Computed values

Task: estimate the DFT (LDA) result for Zn2PdBa(001) (No. 63) (slab thickness = 15.1 Å).
Answer: WF 3.65 eV

Q: What does DFT-HSE06 give for Mo5NbTa4(101) (No. 123) (slab thickness = 9.4 Å)?
A: The WF is 3.86 eV.